Relaxed structures from a DFT study of Ag substituting for Si at the coincidence interface of Si-terminated CoSi2(111) with Ta-terminated WC-type TaN(0001)

They can include metastable forms and reference structures, such as a clean host or a free molecule. Learned potentials proposed many of the starting structures, and made any amorphous part.

A periodic cell (Co35N36Si70Ta48), relaxed in r2SCAN with the first 45 atoms held:
189
Lattice="9.3964 3.255 0 -7.5171 6.51 0 -0.1639 0.9145 26.5371" pbc="T T T"
Si 1.687 0.742 0.128
Si -0.131 4.011 0.103
Si 3.576 4.045 0.129
Si 7.318 3.988 0.099
Si -3.946 4.058 0.101
Si -2.024 7.272 0.135
Si 1.707 7.274 0.096
N 1.868 2.199 21.622
N -0.972 2.737 21.575
N 6.531 3.838 21.599
N 3.727 4.382 21.619
N 0.939 4.903 21.608
N -1.88 5.462 21.583
N -4.708 6.033 21.604
N 5.61 6.568 21.572
N -2.832 8.194 21.626
N 2.803 7.103 21.67
N -0.011 7.632 21.677
N 1.852 9.805 21.669
Ta 0.573 3.221 23.025
Ta 5.259 4.99 23.018
Ta -3.072 6.56 23.031
Ta -2.212 3.837 23.082
Ta 8.086 4.396 23.073
Ta 2.438 5.461 23.113
Ta -0.325 5.97 23.085
Ta -5.94 7.055 23.11
Ta 4.397 7.661 23.074
Ta -1.253 8.77 23.114
Ta 3.425 2.756 23.169
Ta 1.547 8.18 23.328
Si 5.187 3.729 25.204
Si 1.699 3.808 25.207
Si 3.328 7.011 25.234
Si -0.369 7.232 25.238
Si -4.138 7.261 25.209
Si 1.672 10.322 25.232
Si -2.219 3.852 25.54
Co -0.35 2.758 25.626
Co -2.204 6.015 25.647
Co 5.301 6.028 25.629
Co -5.937 5.936 25.697
Co 1.456 6.027 25.702
Co -0.284 9.345 25.703
Co 3.421 2.764 26.134
Si -0.181 1.805 1.574
Si -2.042 5.072 1.582
Si 1.699 5.069 1.59
Si 5.459 5.079 1.577
Si -0.166 8.329 1.591
Si 3.583 8.318 1.586
Si 3.582 1.797 1.793
Co -3.928 3.982 2.345
Co -0.175 3.968 2.348
Co 7.336 3.985 2.346
Co 1.664 0.7 2.383
Co 3.587 4.01 2.383
Co -2.016 7.214 2.393
Co 1.706 7.229 2.354
Si -2.056 2.888 3.147
Si 1.697 2.885 3.161
Si 5.473 2.89 3.167
Si -3.934 6.132 3.161
Si -0.151 6.119 3.165
Si 3.59 6.166 3.152
Si 1.675 9.381 3.164
Si -3.937 3.936 4.664
Si -0.178 3.927 4.67
Si 3.59 3.924 4.695
Si 7.337 3.932 4.667
Si -5.827 7.176 4.687
Si -2.05 7.176 4.701
Si 1.702 7.177 4.677
Co -2.067 2.846 5.44
Co -3.942 6.097 5.449
Co 3.589 6.091 5.444
Co 1.705 2.835 5.45
Co 5.476 2.833 5.463
Co -0.171 6.086 5.461
Co 1.686 9.337 5.454
Si -0.186 1.75 6.179
Si 3.588 1.75 6.221
Si -2.059 5.005 6.219
Si 1.709 5 6.221
Si 5.465 4.999 6.232
Si 3.577 8.254 6.211
Si -0.177 8.243 6.256
Si -2.088 2.81 7.737
Si 1.697 2.795 7.74
Si 3.59 6.023 7.734
Si -3.939 6.058 7.738
Si 1.693 9.261 7.744
Si 5.489 2.796 7.754
Si -0.184 6.044 7.759
Co -0.23 1.679 8.47
Co 3.616 1.723 8.537
Co -2.083 4.971 8.535
Co 1.713 4.966 8.529
Co 3.591 8.166 8.526
Co 5.457 4.952 8.562
Co -0.176 8.192 8.594
Si -5.827 7.129 9.117
Si -0.19 3.85 9.221
Si 7.317 3.839 9.338
Si -3.925 3.855 9.34
Si 3.576 3.87 9.321
Si 1.71 7.112 9.34
Si -2.052 7.114 9.361
Si -0.22 1.631 10.72
Si 3.581 1.671 10.785
Si -2.086 4.922 10.793
Si 1.725 4.917 10.776
Si 5.461 4.912 10.825
Si 3.594 8.161 10.777
Si -0.171 8.163 10.856
Co -5.823 7.088 11.324
Co -0.191 3.788 11.492
Co 7.224 3.739 11.825
Co -3.846 3.789 11.803
Co 3.521 3.91 11.769
Co 1.738 7.147 11.828
Co -2.017 7.028 11.857
Si -0.075 5.894 12.018
Si -1.954 2.628 12.193
Si 1.687 2.615 12.224
Si 5.275 2.742 12.207
Si -4.101 6.014 12.241
Si 3.65 6.073 12.173
Si 1.794 9.431 12.263
Ta 5.317 4.941 14.126
Ta 3.426 2.81 14.317
Ta 8.132 4.382 14.345
Ta 2.434 5.471 14.332
Ta -5.944 7.132 14.257
Ta 4.39 7.667 14.294
Ta 0.539 3.359 14.371
Ta -2.221 3.908 14.356
Ta -0.348 6.083 14.435
Ta -3.093 6.629 14.438
Ta 1.551 8.16 14.426
Ta -1.213 8.716 14.405
N 1.856 2.244 15.782
N -0.98 2.779 15.822
N 6.568 3.875 15.785
N 3.745 4.408 15.757
N -4.712 6.034 15.798
N 5.61 6.578 15.758
N 2.805 7.099 15.83
N 1.873 9.825 15.809
N 0.914 4.944 15.858
N -1.903 5.503 15.889
N -0.001 7.664 15.906
N -2.825 8.232 15.854
Ta 5.305 4.947 17.214
Ta -5.968 7.115 17.247
Ta 4.364 7.654 17.246
Ta 3.428 2.778 17.253
Ta 0.608 3.312 17.264
Ta -2.216 3.857 17.261
Ta 8.127 4.403 17.257
Ta 2.494 5.484 17.262
Ta -0.329 6.028 17.307
Ta -3.155 6.578 17.286
Ta 1.558 8.2 17.301
Ta -1.269 8.751 17.288
N 1.865 2.221 18.712
N -0.962 2.762 18.712
N 6.556 3.86 18.707
N 3.741 4.396 18.705
N 0.929 4.935 18.725
N -1.896 5.478 18.728
N -4.723 6.024 18.712
N 5.613 6.565 18.697
N 2.803 7.108 18.734
N -2.838 8.204 18.729
N 1.864 9.82 18.731
N -0.011 7.655 18.752
Ta 5.3 4.932 20.146
Ta 3.426 2.763 20.182
Ta 0.612 3.298 20.16
Ta -2.213 3.845 20.155
Ta 8.119 4.381 20.17
Ta 2.491 5.476 20.184
Ta -0.321 6.016 20.19
Ta -3.15 6.564 20.167
Ta -5.972 7.101 20.181
Ta 4.362 7.652 20.169
Ta 1.55 8.187 20.235
Ta -1.27 8.729 20.191

A periodic cell (AgCo35N36Si69Ta48), relaxed in r2SCAN with the first 45 atoms held:
189
Lattice="9.3964 3.255 0 -7.5171 6.51 0 -0.1639 0.9145 26.5371" pbc="T T T"
Si 1.687 0.742 0.128
Si -0.131 4.011 0.103
Si 3.576 4.045 0.129
Si 7.318 3.988 0.099
Si -3.946 4.058 0.101
Si -2.024 7.272 0.135
Si 1.707 7.274 0.096
N 1.868 2.199 21.622
N -0.972 2.737 21.575
N 6.531 3.838 21.599
N 3.727 4.382 21.619
N 0.939 4.903 21.608
N -1.88 5.462 21.583
N -4.708 6.033 21.604
N 5.61 6.568 21.572
N -2.832 8.194 21.626
N 2.803 7.103 21.67
N -0.011 7.632 21.677
N 1.852 9.805 21.669
Ta 0.573 3.221 23.025
Ta 5.259 4.99 23.018
Ta -3.072 6.56 23.031
Ta -2.212 3.837 23.082
Ta 8.086 4.396 23.073
Ta 2.438 5.461 23.113
Ta -0.325 5.97 23.085
Ta -5.94 7.055 23.11
Ta 4.397 7.661 23.074
Ta -1.253 8.77 23.114
Ta 3.425 2.756 23.169
Ta 1.547 8.18 23.328
Si 5.187 3.729 25.204
Si 1.699 3.808 25.207
Si 3.328 7.011 25.234
Si -0.369 7.232 25.238
Si -4.138 7.261 25.209
Si 1.672 10.322 25.232
Si -2.219 3.852 25.54
Co -0.35 2.758 25.626
Co -2.204 6.015 25.647
Co 5.301 6.028 25.629
Co -5.937 5.936 25.697
Co 1.456 6.027 25.702
Co -0.284 9.345 25.703
Co 3.421 2.764 26.134
Si -0.163 1.84 1.571
Si -5.794 5.091 1.581
Si -2.024 5.106 1.573
Si 1.711 5.105 1.585
Si 5.475 5.108 1.568
Si -0.145 8.367 1.583
Si 3.61 1.844 1.787
Co -3.901 4.01 2.337
Co -0.162 4.011 2.347
Co 7.358 4.03 2.341
Co 1.726 7.271 2.348
Co 1.693 0.738 2.366
Co 3.601 4.05 2.375
Co -1.989 7.258 2.379
Si 1.712 2.929 3.139
Si 5.499 2.944 3.148
Si -3.902 6.172 3.118
Si 3.612 6.209 3.133
Si -2.029 2.932 3.169
Si -0.127 6.169 3.168
Si 1.7 9.432 3.156
Si -3.88 3.988 4.65
Si -0.15 4.024 4.663
Si 3.62 4.002 4.673
Si 7.388 4.031 4.655
Si -5.785 7.255 4.659
Si -1.992 7.271 4.673
Si 1.731 7.272 4.662
Co 1.713 2.915 5.418
Co 5.535 2.939 5.436
Co -3.869 6.165 5.384
Co 3.62 6.169 5.411
Co 1.724 9.448 5.448
Co -2 2.927 5.491
Co -0.135 6.191 5.476
Si 3.626 1.839 6.087
Si 3.634 8.349 6.103
Si -1.999 5.09 6.237
Si 1.743 5.078 6.185
Si 5.512 5.1 6.224
Si -0.14 1.839 6.265
Si -0.127 8.359 6.257
Si -3.81 6.177 7.647
Si 1.732 2.91 7.703
Si 5.572 2.963 7.721
Si 3.642 6.106 7.681
Si 1.767 9.438 7.717
Si -1.99 2.923 7.789
Si -0.147 6.184 7.758
Co 3.69 1.858 8.285
Co 3.736 8.296 8.36
Co 1.734 5.045 8.495
Co -2 5.107 8.601
Co 5.495 5.109 8.571
Co -0.083 8.372 8.644
Co -0.119 1.803 8.68
Si -5.638 7.235 9.002
Si 1.84 7.213 9.003
Si -3.835 3.999 9.332
Si 3.604 4.009 9.272
Si -2.047 7.293 9.29
Si -0.135 4.049 9.368
Si 7.319 4.042 9.366
Si 3.773 8.328 10.598
Si 1.697 5.23 10.745
Ag 3.574 1.915 10.78
Si -0.36 2.011 10.88
Si -2.05 5.185 10.886
Si 5.303 5.183 10.859
Si -0.457 8.468 10.874
Co 1.695 7.682 11.135
Co -6.159 7.179 11.182
Co 7.074 4.042 11.799
Co -0.166 4.209 11.837
Co -3.929 4.039 11.877
Co 3.398 4.323 11.971
Co -2.05 7.152 12.11
Si 1.661 2.732 12.224
Si 5.182 2.998 12.221
Si 0.154 6.548 12.167
Si 3.342 6.538 12.232
Si -2.049 2.886 12.252
Si -4.339 6.298 12.258
Si 1.554 9.616 12.295
Ta 5.314 4.959 14.183
Ta 3.425 2.772 14.295
Ta -6.008 7.123 14.268
Ta 1.56 8.09 14.333
Ta 0.528 3.308 14.418
Ta -2.229 3.917 14.445
Ta 8.084 4.386 14.358
Ta 2.454 5.421 14.379
Ta -3.123 6.573 14.437
Ta 4.379 7.677 14.374
Ta -1.21 8.699 14.361
Ta -0.381 5.978 14.454
N 1.851 2.214 15.796
N 6.54 3.85 15.792
N 3.739 4.376 15.765
N -4.739 6.031 15.826
N 5.591 6.563 15.816
N 2.8 7.073 15.826
N -2.822 8.199 15.833
N 1.848 9.795 15.79
N -0.995 2.755 15.861
N 0.912 4.908 15.885
N -1.922 5.492 15.924
N -0.008 7.629 15.858
Ta 5.295 4.926 17.233
Ta 3.423 2.757 17.25
Ta 0.6 3.29 17.286
Ta -2.228 3.839 17.294
Ta 8.114 4.378 17.266
Ta 2.484 5.464 17.277
Ta -0.333 6.012 17.312
Ta -3.167 6.567 17.296
Ta -5.983 7.097 17.254
Ta 4.349 7.64 17.271
Ta 1.544 8.18 17.279
Ta -1.275 8.73 17.272
N 1.862 2.207 18.718
N -0.968 2.746 18.725
N 6.549 3.841 18.71
N 3.735 4.38 18.712
N 0.924 4.924 18.734
N -1.901 5.471 18.737
N -4.731 6.015 18.722
N 5.604 6.552 18.713
N 2.791 7.098 18.737
N -0.016 7.644 18.744
N -2.842 8.194 18.727
N 1.854 9.803 18.729
Ta 3.424 2.756 20.184
Ta 0.609 3.291 20.167
Ta -2.216 3.839 20.165
Ta 8.116 4.372 20.174
Ta 5.296 4.924 20.152
Ta 2.488 5.47 20.189
Ta -0.324 6.011 20.192
Ta -3.153 6.56 20.171
Ta -5.977 7.095 20.184
Ta 4.357 7.646 20.177
Ta 1.545 8.181 20.232
Ta -1.273 8.722 20.189

A periodic cell (AgCo35N36Si69Ta48), relaxed in r2SCAN with the first 45 atoms held:
189
Lattice="9.3964 3.255 0 -7.5171 6.51 0 -0.1639 0.9145 26.5371" pbc="T T T"
Si 1.687 0.742 0.128
Si -0.131 4.011 0.103
Si 3.576 4.045 0.129
Si 7.318 3.988 0.099
Si -3.946 4.058 0.101
Si -2.024 7.272 0.135
Si 1.707 7.274 0.096
N 1.868 2.199 21.622
N -0.972 2.737 21.575
N 6.531 3.838 21.599
N 3.727 4.382 21.619
N 0.939 4.903 21.608
N -1.88 5.462 21.583
N -4.708 6.033 21.604
N 5.61 6.568 21.572
N -2.832 8.194 21.626
N 2.803 7.103 21.67
N -0.011 7.632 21.677
N 1.852 9.805 21.669
Ta 0.573 3.221 23.025
Ta 5.259 4.99 23.018
Ta -3.072 6.56 23.031
Ta -2.212 3.837 23.082
Ta 8.086 4.396 23.073
Ta 2.438 5.461 23.113
Ta -0.325 5.97 23.085
Ta -5.94 7.055 23.11
Ta 4.397 7.661 23.074
Ta -1.253 8.77 23.114
Ta 3.425 2.756 23.169
Ta 1.547 8.18 23.328
Si 5.187 3.729 25.204
Si 1.699 3.808 25.207
Si 3.328 7.011 25.234
Si -0.369 7.232 25.238
Si -4.138 7.261 25.209
Si 1.672 10.322 25.232
Si -2.219 3.852 25.54
Co -0.35 2.758 25.626
Co -2.204 6.015 25.647
Co 5.301 6.028 25.629
Co -5.937 5.936 25.697
Co 1.456 6.027 25.702
Co -0.284 9.345 25.703
Co 3.421 2.764 26.134
Si -0.157 1.768 1.57
Si -2.015 5.036 1.578
Si 1.722 5.038 1.583
Si 5.483 5.043 1.571
Si -0.142 8.291 1.583
Si 3.602 8.287 1.582
Si 3.615 1.744 1.794
Co -3.909 3.944 2.337
Co -0.138 3.924 2.34
Co 7.366 3.938 2.338
Co 3.617 3.967 2.368
Co -5.826 7.17 2.381
Co -1.981 7.167 2.393
Co 1.733 7.191 2.352
Si -2.027 2.849 3.098
Si 3.62 6.118 3.147
Si 1.74 2.838 3.165
Si 5.506 2.841 3.155
Si -3.9 6.084 3.16
Si -0.114 6.068 3.172
Si 1.71 9.333 3.162
Si -0.093 3.845 4.649
Si 7.387 3.831 4.648
Si 3.653 3.84 4.671
Si -3.897 3.857 4.652
Si -5.764 7.091 4.678
Si -1.977 7.08 4.695
Si 1.757 7.099 4.665
Co 5.522 2.732 5.445
Co -2.002 2.759 5.36
Co 3.625 5.994 5.444
Co 1.807 2.746 5.462
Co -3.877 6.025 5.452
Co -0.084 5.986 5.473
Co 1.749 9.246 5.468
Si -0.12 1.679 6.082
Si -1.991 4.896 6.162
Si 5.524 4.916 6.164
Si -0.121 8.144 6.231
Si 3.645 8.15 6.192
Si 3.671 1.647 6.274
Si 1.787 4.888 6.257
Si -1.988 2.618 7.639
Si 1.841 2.649 7.74
Si 5.542 2.708 7.702
Si -3.861 5.897 7.722
Si 3.637 5.877 7.746
Si -0.054 5.912 7.753
Si 1.784 9.049 7.754
Co -0.093 1.491 8.335
Co -1.996 4.752 8.458
Co 5.555 4.875 8.47
Co 3.693 7.997 8.505
Co -0.134 8.079 8.531
Co 1.795 4.781 8.648
Co -3.787 8.087 8.658
Si -0.145 3.65 8.985
Si -1.942 6.824 9.068
Si -5.724 6.956 9.07
Si 7.457 3.728 9.24
Si -3.791 3.715 9.341
Si 3.764 3.745 9.333
Si 1.771 7.01 9.413
Si -0.021 1.428 10.591
Si 5.707 4.821 10.746
Si 3.789 8.036 10.742
Ag -1.77 8.579 10.674
Si -1.764 4.749 10.764
Si 2.161 4.863 10.862
Co 0.258 3.61 11.124
Co -5.484 7.033 11.272
Co 7.501 3.731 11.717
Co -3.54 3.605 11.812
Co 3.943 3.764 11.807
Co 2.077 7.014 11.884
Si -1.498 2.642 12.196
Si 1.885 2.58 12.199
Si 0.312 5.447 12.239
Si 3.944 5.918 12.23
Si 0.039 7.902 12.249
Si 2.113 9.368 12.198
Si -3.928 5.693 12.26
Co -1.755 6.441 12.344
Si -3.54 7.983 12.257
Ta 0.526 3.381 14.287
Ta -2.259 3.951 14.319
Ta 8.121 4.394 14.345
Ta 5.319 4.96 14.275
Ta 2.424 5.506 14.329
Ta -5.943 7.148 14.274
Ta 4.345 7.661 14.298
Ta -1.298 8.8 14.305
Ta 3.394 2.851 14.388
Ta 1.542 8.215 14.432
Ta -0.384 6.124 14.505
Ta -3.172 6.658 14.505
N 1.826 2.262 15.794
N -0.995 2.804 15.781
N 6.558 3.889 15.804
N 3.735 4.454 15.807
N 0.894 4.964 15.838
N -4.746 6.042 15.831
N 5.605 6.604 15.781
N 2.776 7.115 15.829
N 1.871 9.851 15.818
N -1.919 5.523 15.886
N -0.038 7.721 15.883
N -2.857 8.261 15.861
Ta 5.294 4.966 17.241
Ta 3.408 2.802 17.275
Ta 0.59 3.329 17.251
Ta -2.226 3.874 17.258
Ta 8.115 4.422 17.255
Ta 2.474 5.502 17.269
Ta -0.343 6.049 17.312
Ta -3.17 6.593 17.305
Ta -5.987 7.132 17.26
Ta 4.349 7.67 17.257
Ta 1.538 8.22 17.303
Ta -1.284 8.773 17.281
N 1.85 2.235 18.715
N -0.97 2.776 18.707
N 6.549 3.87 18.71
N 3.727 4.412 18.717
N 0.917 4.946 18.724
N -1.905 5.488 18.731
N -4.735 6.034 18.72
N 5.605 6.58 18.704
N 2.791 7.121 18.735
N -2.846 8.219 18.733
N 1.853 9.832 18.734
N -0.022 7.671 18.751
Ta 3.42 2.77 20.189
Ta 0.605 3.306 20.159
Ta -2.217 3.851 20.156
Ta 8.114 4.388 20.171
Ta 5.295 4.939 20.153
Ta 2.484 5.484 20.188
Ta -0.326 6.023 20.191
Ta -3.155 6.571 20.173
Ta -5.979 7.108 20.186
Ta 4.357 7.658 20.174
Ta 1.544 8.194 20.237
Ta -1.275 8.736 20.193

A periodic cell (AgCo35N36Si69Ta48), relaxed in r2SCAN with the first 45 atoms held:
189
Lattice="9.3964 3.255 0 -7.5171 6.51 0 -0.1639 0.9145 26.5371" pbc="T T T"
Si 1.687 0.742 0.128
Si -0.131 4.011 0.103
Si 3.576 4.045 0.129
Si 7.318 3.988 0.099
Si -3.946 4.058 0.101
Si -2.024 7.272 0.135
Si 1.707 7.274 0.096
N 1.868 2.199 21.622
N -0.972 2.737 21.575
N 6.531 3.838 21.599
N 3.727 4.382 21.619
N 0.939 4.903 21.608
N -1.88 5.462 21.583
N -4.708 6.033 21.604
N 5.61 6.568 21.572
N -2.832 8.194 21.626
N 2.803 7.103 21.67
N -0.011 7.632 21.677
N 1.852 9.805 21.669
Ta 0.573 3.221 23.025
Ta 5.259 4.99 23.018
Ta -3.072 6.56 23.031
Ta -2.212 3.837 23.082
Ta 8.086 4.396 23.073
Ta 2.438 5.461 23.113
Ta -0.325 5.97 23.085
Ta -5.94 7.055 23.11
Ta 4.397 7.661 23.074
Ta -1.253 8.77 23.114
Ta 3.425 2.756 23.169
Ta 1.547 8.18 23.328
Si 5.187 3.729 25.204
Si 1.699 3.808 25.207
Si 3.328 7.011 25.234
Si -0.369 7.232 25.238
Si -4.138 7.261 25.209
Si 1.672 10.322 25.232
Si -2.219 3.852 25.54
Co -0.35 2.758 25.626
Co -2.204 6.015 25.647
Co 5.301 6.028 25.629
Co -5.937 5.936 25.697
Co 1.456 6.027 25.702
Co -0.284 9.345 25.703
Co 3.421 2.764 26.134
Si -0.177 1.833 1.57
Si -5.81 5.09 1.581
Si -2.041 5.101 1.576
Si 1.698 5.1 1.584
Si 5.46 5.109 1.571
Si -0.164 8.361 1.585
Si 3.587 1.838 1.789
Co -3.923 4.014 2.34
Co -0.176 4.001 2.344
Co 7.34 4.023 2.341
Co 1.707 7.266 2.345
Co 1.673 0.734 2.373
Co 3.585 4.048 2.374
Co -2.013 7.251 2.382
Si 1.697 2.923 3.148
Si 5.474 2.936 3.147
Si -3.926 6.171 3.148
Si 3.591 6.207 3.14
Si 1.679 9.425 3.147
Si -2.054 2.928 3.15
Si -0.149 6.159 3.151
Si -3.929 4.005 4.656
Si -0.177 3.996 4.662
Si 3.582 4 4.676
Si 7.34 4.016 4.658
Si -5.814 7.249 4.672
Si -2.043 7.261 4.683
Si 1.699 7.256 4.661
Co 1.705 2.904 5.431
Co 5.468 2.927 5.432
Co -3.918 6.176 5.432
Co -0.174 6.162 5.443
Co 3.584 6.167 5.421
Co 1.693 9.428 5.431
Co -2.059 2.927 5.452
Si 3.588 8.341 6.144
Si -0.183 1.833 6.199
Si 3.595 1.835 6.199
Si -2.049 5.085 6.234
Si 1.707 5.075 6.187
Si 5.463 5.091 6.216
Si -0.18 8.339 6.196
Si -2.08 2.926 7.746
Si 1.702 2.89 7.709
Si 5.478 2.943 7.713
Si -0.188 6.149 7.732
Si 3.578 6.124 7.703
Si -3.886 6.183 7.71
Si 1.69 9.422 7.709
Co 3.634 8.309 8.417
Co -0.216 1.838 8.525
Co 3.635 1.854 8.518
Co 1.691 5.026 8.493
Co -0.197 8.335 8.502
Co -2.056 5.086 8.583
Co 5.444 5.089 8.551
Si -5.797 7.235 9.044
Si 1.725 7.233 9.072
Si -3.903 3.984 9.327
Si -0.192 4.008 9.335
Si 3.57 4.005 9.315
Si 7.31 3.983 9.304
Si -2.05 7.245 9.337
Si 3.687 8.304 10.683
Si 3.606 1.837 10.761
Si -0.204 1.887 10.774
Si 1.688 5.02 10.751
Si 5.412 5.081 10.813
Si -0.23 8.339 10.755
Si -2.063 5.092 10.853
Co 1.783 7.202 11.249
Co -5.757 7.291 11.226
Co 7.11 3.902 11.726
Co -3.833 3.925 11.85
Co -0.202 4.079 11.811
Co 3.5 4.068 11.81
Co -2.108 7.182 11.907
Si -0.008 6.336 12.058
Si -1.978 2.729 12.232
Si 1.69 2.768 12.238
Si 5.254 2.886 12.191
Si 3.582 6.276 12.15
Ag 1.76 9.465 12.248
Si -4.179 6.15 12.252
Ta 5.328 4.942 14.13
Ta 3.435 2.797 14.309
Ta 2.463 5.462 14.328
Ta -5.941 7.13 14.314
Ta 4.392 7.667 14.327
Ta 0.549 3.325 14.416
Ta -2.211 3.906 14.409
Ta 8.126 4.383 14.359
Ta -0.383 5.985 14.431
Ta 1.542 8.114 14.425
Ta -1.2 8.69 14.361
Ta -3.098 6.59 14.45
N 1.869 2.228 15.805
N 6.562 3.851 15.776
N 3.745 4.391 15.757
N -4.715 6.025 15.824
N 5.604 6.562 15.784
N 2.81 7.075 15.834
N -2.818 8.207 15.846
N 1.868 9.799 15.817
N -0.979 2.756 15.854
N 0.917 4.921 15.874
N -1.912 5.482 15.912
N -0.004 7.632 15.878
Ta 5.304 4.93 17.218
Ta 3.433 2.763 17.255
Ta 0.609 3.296 17.283
Ta -2.219 3.838 17.282
Ta 8.125 4.384 17.264
Ta 2.493 5.468 17.266
Ta -0.327 6.012 17.311
Ta -3.155 6.566 17.297
Ta -5.97 7.099 17.262
Ta 4.362 7.639 17.261
Ta 1.555 8.182 17.297
Ta -1.268 8.735 17.276
N 1.868 2.21 18.72
N -0.962 2.749 18.722
N 6.554 3.845 18.707
N 3.741 4.385 18.708
N 0.93 4.927 18.731
N -1.895 5.469 18.735
N -4.723 6.014 18.721
N 5.61 6.552 18.706
N 2.801 7.097 18.738
N -0.012 7.645 18.749
N -2.836 8.195 18.729
N 1.862 9.806 18.735
Ta 5.3 4.925 20.148
Ta 3.427 2.758 20.184
Ta 0.612 3.293 20.166
Ta -2.213 3.839 20.162
Ta 8.119 4.374 20.174
Ta 2.491 5.471 20.187
Ta -0.321 6.011 20.192
Ta -3.15 6.56 20.171
Ta -5.973 7.096 20.186
Ta 4.361 7.646 20.174
Ta 1.549 8.181 20.236
Ta -1.27 8.723 20.19

A periodic cell (AgCo35N36Si69Ta48), relaxed in r2SCAN with the first 45 atoms held:
189
Lattice="9.3964 3.255 0 -7.5171 6.51 0 -0.1639 0.9145 26.5371" pbc="T T T"
Si 1.687 0.742 0.128
Si -0.131 4.011 0.103
Si 3.576 4.045 0.129
Si 7.318 3.988 0.099
Si -3.946 4.058 0.101
Si -2.024 7.272 0.135
Si 1.707 7.274 0.096
N 1.868 2.199 21.622
N -0.972 2.737 21.575
N 6.531 3.838 21.599
N 3.727 4.382 21.619
N 0.939 4.903 21.608
N -1.88 5.462 21.583
N -4.708 6.033 21.604
N 5.61 6.568 21.572
N -2.832 8.194 21.626
N 2.803 7.103 21.67
N -0.011 7.632 21.677
N 1.852 9.805 21.669
Ta 0.573 3.221 23.025
Ta 5.259 4.99 23.018
Ta -3.072 6.56 23.031
Ta -2.212 3.837 23.082
Ta 8.086 4.396 23.073
Ta 2.438 5.461 23.113
Ta -0.325 5.97 23.085
Ta -5.94 7.055 23.11
Ta 4.397 7.661 23.074
Ta -1.253 8.77 23.114
Ta 3.425 2.756 23.169
Ta 1.547 8.18 23.328
Si 5.187 3.729 25.204
Si 1.699 3.808 25.207
Si 3.328 7.011 25.234
Si -0.369 7.232 25.238
Si -4.138 7.261 25.209
Si 1.672 10.322 25.232
Si -2.219 3.852 25.54
Co -0.35 2.758 25.626
Co -2.204 6.015 25.647
Co 5.301 6.028 25.629
Co -5.937 5.936 25.697
Co 1.456 6.027 25.702
Co -0.284 9.345 25.703
Co 3.421 2.764 26.134
Si -0.233 1.886 1.568
Si -5.87 5.139 1.584
Si -2.099 5.148 1.576
Si 1.641 5.153 1.582
Si 5.4 5.16 1.568
Si -0.225 8.412 1.583
Si 3.502 1.911 1.787
Co -3.991 4.072 2.339
Co -0.24 4.064 2.341
Co 7.273 4.083 2.333
Co 1.634 7.327 2.347
Co 1.601 0.794 2.38
Co 3.514 4.114 2.374
Co -2.092 7.311 2.365
Si -2.128 2.998 3.139
Si 5.395 3.003 3.123
Si -4.005 6.24 3.131
Si -0.235 6.232 3.146
Si 3.511 6.277 3.132
Si 1.597 9.495 3.141
Si 1.615 2.999 3.156
Si 7.183 4.151 4.648
Si 1.535 0.89 4.685
Si -4.078 4.136 4.655
Si -0.329 4.134 4.656
Si 3.416 4.135 4.672
Si -2.197 7.393 4.666
Si 1.539 7.384 4.664
Co -2.204 3.068 5.436
Co 5.301 3.067 5.392
Co -4.081 6.327 5.407
Co -0.345 6.297 5.44
Co 3.419 6.299 5.409
Co 1.512 9.573 5.423
Co 1.528 3.069 5.45
Si 3.419 8.487 6.105
Si -0.351 1.985 6.227
Si 3.416 1.991 6.169
Si -2.237 5.232 6.226
Si 1.526 5.245 6.227
Si 5.303 5.24 6.177
Si -0.365 8.483 6.184
Si -2.259 3.117 7.731
Si 5.222 3.121 7.659
Si 1.436 3.165 7.735
Si -0.449 6.341 7.729
Si -4.173 6.398 7.676
Si 3.366 6.358 7.678
Si 1.433 9.628 7.697
Co 3.342 8.545 8.317
Co 3.329 2.119 8.469
Co 5.274 5.26 8.486
Co -0.496 8.517 8.489
Co -0.402 2.034 8.581
Co -2.346 5.277 8.583
Co 1.444 5.341 8.582
Si 1.5 0.964 9.195
Si -4.234 4.162 9.227
Si 1.419 7.526 9.188
Si 7.163 4.147 9.272
Si -0.438 4.227 9.341
Si 3.347 4.339 9.258
Si -2.435 7.433 9.26
Si 3.238 2.356 10.649
Si 5.4 5.207 10.68
Si -0.724 8.454 10.671
Ag 3.221 8.625 10.739
Si -0.268 2.065 10.82
Si -2.527 5.159 10.827
Si 1.318 5.573 10.833
Co 7.214 3.85 11.792
Co -0.513 4.288 11.782
Co 3.495 4.734 11.821
Co -2.925 7.553 11.83
Co 1.713 1.379 11.896
Co 5.242 7.041 11.912
Co 0.859 7.655 11.962
Si 5.096 3.198 12.13
Si -2.149 2.748 12.205
Si 1.646 3.618 12.193
Si -1.059 6.48 12.194
Si -4.463 6.011 12.355
Si 2.954 6.842 12.365
Si 1.793 9.787 12.36
Ta 3.448 2.708 14.214
Ta 5.368 4.921 14.206
Ta -1.184 8.648 14.225
Ta 0.595 3.233 14.401
Ta -2.158 3.87 14.397
Ta 8.127 4.363 14.393
Ta 2.536 5.365 14.4
Ta -0.226 5.928 14.425
Ta -3.043 6.548 14.404
Ta -5.952 7.046 14.398
Ta 4.442 7.632 14.416
Ta 1.632 8.101 14.412
N 1.9 2.172 15.813
N 6.581 3.806 15.773
N 3.793 4.332 15.774
N 5.657 6.524 15.819
N 0.036 7.608 15.829
N -2.783 8.168 15.781
N 1.887 9.78 15.85
N -0.957 2.725 15.861
N 0.98 4.853 15.875
N -1.836 5.467 15.872
N -4.66 5.991 15.852
N 2.847 7.041 15.858
Ta 3.464 2.727 17.238
Ta 5.333 4.895 17.233
Ta -1.239 8.703 17.243
Ta 0.637 3.262 17.287
Ta -2.185 3.82 17.283
Ta 8.146 4.354 17.28
Ta 2.525 5.435 17.288
Ta -0.29 5.989 17.297
Ta -3.114 6.539 17.283
Ta -5.939 7.07 17.287
Ta 4.397 7.614 17.289
Ta 1.58 8.155 17.302
N 1.891 2.192 18.72
N -0.943 2.731 18.723
N 6.571 3.819 18.706
N 3.763 4.356 18.711
N 0.949 4.905 18.731
N -1.871 5.455 18.727
N -4.695 5.998 18.728
N 5.637 6.533 18.711
N 2.819 7.078 18.745
N 0.005 7.627 18.737
N -2.811 8.175 18.713
N 1.877 9.786 18.743
Ta 3.44 2.746 20.182
Ta 0.623 3.282 20.169
Ta -2.201 3.83 20.163
Ta 8.128 4.363 20.179
Ta 5.311 4.913 20.152
Ta 2.501 5.459 20.192
Ta -0.311 6.002 20.189
Ta -3.136 6.551 20.168
Ta -5.962 7.086 20.192
Ta 4.372 7.637 20.182
Ta 1.557 8.171 20.238
Ta -1.26 8.712 20.184
